Computed values

Formula	Space group	System	Functional	Remark	SHR in charge state -1, from the geometry of charge state 0
ordered Hf0.5Zr0.5O2	Pc	O-site C, at an O site coordinated by 1 Hf and 2 Zr (mean distance 2.11 Å), magnetic moment 0 μB in charge state 0 and 1 μB in charge state -1, metastable configuration in charge state -1	r²SCAN	one charge is never the lowest (negative U); a lower electronic state was found; one vibration describes it poorly; from an extrapolated curve; such values missed their lab check	85